Crystal  Symmetry  System  Method  Frequency at which the normalised accumulated lattice thermal conductivity for 100 nm crystallites reaches 50% [cm^-1]  Frequency at which the normalised accumulated lattice thermal conductivity for 100 nm crystallites reaches 90% [cm^-1]
ordered BeSn0.5Ge0.5As2  No. 82  for T = 600 K  DFT-r2SCAN  71  158
Mn2PtSe6  No. 12  for T = 300 K  r2SCAN+rVV10  66  114
manganotapiolite (MnTa2O6)  -  for T = 600 K  r2SCAN+U  83  296
V2O3F  No. 63  for T = 300 K  r2SCAN+U  132  317
BaLa2Se4  No. 62  for T = 300 K  r2SCAN+rVV10  49  108
Rh2O3(III)-type In2O3  -  for T = 300 K  DFT-r2SCAN  79  183
NiGa2TeO6  C2/c  at 300 K  r2SCAN+U  74  200
ScNbO4  C2/m  at 300 K  DFT-r2SCAN  101  347
BaY2PtO5  No. 127  for T = 600 K  DFT-r2SCAN  89  602
β-GaSe  P63/mmc  at 600 K  r2SCAN+rVV10  64  106
2H-AgCoO2  P63/mmc  at 600 K  r2SCAN+U  182  349
K2NiF4-type SrLaCoO4  No. 107  for T = 600 K  r2SCAN+U  91  371